Calculated properties

r²SCAN on r²SCAN+rVV10 geometries gives an F atom (in F2S; bonded to S; one of 2 alike) of reacted SF4 (split into F2OS (with O from the slab, with no bond to the surface), HF (with H from the slab, with no bond to the surface) and F (on Al)) on amorphous Al2O3 surface with OH at an areal density of 7.2 nm⁻² (adsorbate coverage of 0.90 per nm²) (remark: one small patch, and a learned potential made the glass; the surface is metastable, as it has a lower form; other products may be lower) a Bader charge of F (ground state) of -0.68 e, a Bader charge of F (with the core hole, counting its charge) of 0.04 e and an adsorbate's gain of Bader electrons with the core hole (which overstates the charge transfer) of 0.22.

HSE06 (partly with r²SCAN force constants) + T-matrix and Boltzmann transport gives an Ag-for-Al substitution in AlN (aluminum nitride) (q = -2, defect density 1×10²⁰ cm⁻³, without phonon-carrier scattering, orientational average) (remark: the same calculation in r2SCAN missed its lab check on dopants that give free carriers; the defect's scattering is probably a little low; from a small supercell, whose images affect the defect strongly) a lattice thermal conductivity at 300 K (free paths limited by boundaries to 20 nm) of 27.2 W/(m K), a lattice thermal conductivity at 300 K (free paths limited by boundaries to 100 nm) of 54.6 W/(m K) and a lattice thermal conductivity at 300 K (free paths limited by boundaries to 1000 nm) of 82.5 W/(m K).

ωB97M(2)//PBE0-D3(BJ) gives the gas-phase reaction MgI2 → MgI + I (remark: not checked against measurements) a bond dissociation enthalpy at 298 K of 318.2 kJ/mol.

HSE06 hybrid DFT gives defect complex of an oxygen vacancy and an added sulfur atom near the a-Al2O3/a-InGaZnO4 heterointerface (0.7 Å into the a-InGaZnO4 from interface 2) (remark: one site in one model; a metastable level; the glass itself may hold the carrier; this method missed its lab check) a transition level above valence band of amorphous InGaZnO4 (+1/0) of 0.98 eV.

ωB97X-D3(BJ) gives an intermediate of the gas-phase ligand exchange NbF5 + Al(N(CH3)2)3 → Nb(N(CH3)2)F4 + Al(N(CH3)2)2F (singlet, with both the old and the new bonds) a Nb-F distance (bond that the reaction breaks) of 2.10 Å, a Nb-F Mayer bond order (bond that the reaction breaks) of 0.39, a Al-N distance (bond that the reaction breaks) of 1.98 Å, a Al-N Mayer bond order (bond that the reaction breaks) of 0.55, a Nb-N distance (bond that the reaction forms) of 2.17 Å and a Nb-N Mayer bond order (bond that the reaction forms) of 0.64.

rev-vdW-DF2 predicts that the surface reaction cyclo[CH2CH2CH2CH2CHCH](ads) → cyclo[CH2CH2CH2CHCHCH](ads) + H(ads) on Ru(0001) (remark: not checked against measurements) has a reaction energy (each species adsorbed separately) of -0.66 eV.

r²SCAN+rVV10 predicts that the etch step (*Si)3SiBr + Br(g) → (*Si)2SiBr2 + *Si• (Br• breaking the Si-Si back bond) on mono-Br-terminated Si(111), one Br per top-layer Si (simulation cell with a 1.15 nm² cross-section parallel to the surface) (remark: this method missed its lab check on barriers; a higher saddle may lie on the way; a ligand bridges two atoms, which the equation doesn't show; a lower path may exist; its electronic state is in doubt; other bonds change too; semilocal DFT tends to lower or remove radicals' barriers; the product isn't quite the equation's; the saddle covers only part of the step) has a reverse barrier of 0.19 eV.

harmonic transition-state theory on r²SCAN+rVV10//rev-vdW-DF2 predicts that the reaction CuCl* + BH2* → Cu* + BH2Cl* on Cu(111) (remark: the same calculation in rev-vdW-DF2 missed its lab check on barriers; the saddle is only one stage's, and another may be higher; DFT didn't follow the whole path) has a log10 of the forward rate constant in s⁻¹ (200 °C, per site at unit coverages) of 10.3, a log10 of the forward rate constant in s⁻¹ (300 °C, per site at unit coverages) of 10.7, a log10 of the forward rate constant in s⁻¹ (400 °C, per site at unit coverages) of 10.9 and a log10 of the backward rate constant in s⁻¹ (300 °C, per site at unit coverages) of 12.2.

r²SCAN+rVV10 gives tetragonal (P42/nmc) ZrO2 with Ce on 9.38% of the cation sites (stress-free, one quasi-random Zr29Ce3O64 cell) a density of 6.212 g/cm³ and an effective polar phonon frequency of 218 cm-1.

HSE06 on r²SCAN geometries predicts that an O atom (bonded to 2 Ga and 1 Zn; 2.95 Å from the defect) at an O vacancy (charge +2; the missing O was bonded to 1 In, 2 Ga and 1 Zn; nearest metals Ga at 2.1 Å, Ga at 2.2 Å, In at 2.5 Å, Zn at 2.8 Å and Ga at 3.7 Å) in a-InGaZnO4 (low density, 5.53 g/cc) (remark: such values missed their lab check; a learned potential made the glass) has a quadrupole coupling C_Q of ¹⁷O of -6.46 MHz.

scalar-relativistic r²SCAN gives the isolated neutral Mo–In diatomic system (lowest state identified, negative values mean the indium end is negative) a dipole moment (2.4 Å apart) of -1.03 D and a dipole moment (2.6 Å apart) of -1.27 D.

r²SCAN+rVV10 predicts that antipolar orthorhombic (Pbca) ZrO2 with Al on 6.25% of the cation sites, Sc on 6.25% of the cation sites and compensating vacancies on 3.12% of the O sites (stress-free, one quasi-random Zr28Al2Sc2O62 cell) (remark: not checked against measurements) has a shortest edge of the pseudocubic cell of 5.033 Å, a middle edge of the pseudocubic cell of 5.065 Å and a longest edge of the pseudocubic cell of 5.204 Å.

ωB97M-V without VV10//ωB97X-D3(BJ) predicts that gaseous FeF2 (name: iron difluoride) (remark: not checked against measurements) has a mean static electronic polarizability of 3.43 Å³.

BEEF-vdW on rescaled rev-vdW-DF2 geometries predicts that Ag in place of one Co atom 3.8 Å below the Si-terminated CoSi2(111) surface (remark: the same calculation in rev-vdW-DF2 missed its lab check on pure metals; the thin clean slab is slightly more stable with its upper planes slid) has a substitution energy (Ag taken from solid Ag, Co returned to ferromagnetic solid Co) of 3.09 eV.

HSE06 on r²SCAN+rVV10 geometries gives a free-standing brookite TiO2(100) slab with 8 cation layers (indices based on a 9.2 × 5.4 × 5.1 Å unit cell, bare surfaces) (remark: this method missed its lab check; the k-mesh can miss a band edge) an ionisation energy (from the bulk band edge, mean of both faces) of 8.75 eV.

HSE06 + one-dimensional multiphonon theory gives a pair made of a Si monovacancy and a C-for-Si substitution in zinc blende SiGe (ordered compound, not a random alloy, M_tot(q = +1) = 1 μB, M_tot(q = 0) = 0 μB) (remark: the same atoms are lower as another defect; the spin is unsure; may be a broken-symmetry spin state; such values missed their lab check badly, and real capture can be far faster) a direct multiphonon capture cross-section at 300 K (hole capture at charge 0) of 3.2e-14 cm², a direct multiphonon capture cross-section at 150 K (hole capture at charge 0) of 6.2e-14 cm², a direct multiphonon capture cross-section at 450 K (hole capture at charge 0) of 2.2e-14 cm², a direct multiphonon capture coefficient at 300 K (hole capture at charge 0) of 5.6e-07 cm³/s and an activation energy of the capture cross-section near 300 K (hole capture at charge 0) of -0.03 eV.

RPBE//rev-vdW-DF2 predicts that an adlayer of CH3O on Hf/N-terminated HfN(100) (1.03 nm² cell) (remark: not checked against measurements; the surface itself rearranges; the program warned about an electronic state; may be far too high, as forms that rebuild the surface were set aside) has a mean formation energy per adsorbate (12.7 per nm², against CH4(g), H2O(g) and H2(g)) of 1.16 eV.

RPBE-D3//r²SCAN+rVV10 gives Hf(MeCp)2Me(OMe) adsorbed on amorphous SiO2 with 4.1 OH per nm² (non-dissociative adsorption, θ = 0.69 nm⁻²) (remark: the same calculation in r2SCAN+rVV10 missed its lab check; one small patch, and a learned potential made the glass; the surface is metastable, as it has a lower form) an adsorption energy (negative if bound) of -1.34 eV.

r2SCAN meta-GGA predicts that Al migration by the vacancy mechanism in MoP in P-6m2 (on P's site, paired with a vacancy of P) (remark: this method missed its lab check) has an activation energy of diffusion at a fixed vacancy concentration of 1.96 eV.

HSE06 hybrid DFT predicts that a pair made of interstitial C and N on a lattice site in C (carbon) in Fd-3m (most favourable atomic arrangement for each defect charge) has a lowest principal value of the elastic dipole (positive if it expands the crystal) (charge 0) of 11.8 eV, a middle principal value of the elastic dipole (positive if it expands the crystal) (charge 0) of 13.8 eV and a highest principal value of the elastic dipole (positive if it expands the crystal) (charge 0) of 59.7 eV.

optB88-vdW//r²SCAN+rVV10 gives (diisopropylamino)silane adsorbed on a full inhibitor layer of (dimethylamino)trimethylsilane (bound by SiMe3(NMe2) → SiC5H14N* + ½ H2; 2.0 per nm²) on bare W(110) (1.48 nm² cell) (remark: not checked against measurements; the inhibitors move aside, over an unknown barrier) a molecular adsorption energy (negative if bound) of -1.03 eV.

optB88-vdW//rev-vdW-DF2 predicts that atomic I adsorbed on Al-terminated Al3Ti(110) (remark: the same calculation in rev-vdW-DF2 missed its lab check) has an adsorption energy (negative if bound) of -2.72 eV and a formation energy (against HI(g) and H2(g)) of -1.65 eV.

r2SCAN meta-GGA gives Zn on Ga's site next to interstitial H in wurtzite GaN in P63mc (charge 0, C3v symmetry, local vibrational mode: the 2nd highest of 3, 2-fold degenerate) (remark: may lie within the host's longitudinal optical band) a share of the mode's kinetic energy (on the defect's H) of 0.34 and a share of the mode's kinetic energy (on an N 1.01 Å from the defect's H) of 0.29.

r²SCAN+rVV10 gives a free-standing (112) film of 8 cation layers cut from tetragonal (P42/nmc) Hf0.5Zr0.5O2 (indexed on a 3.6 × 3.6 × 5.2 Å cell, Hf and Zr in alternate planes, at +3% biaxial strain, bare) (remark: the same calculation in HSE06 missed its lab check; it may have no barrier to the lower form; only metastable; the k-mesh can miss a band edge) an ionisation energy (from the bulk band edge, mean of both faces) of 7.00 eV.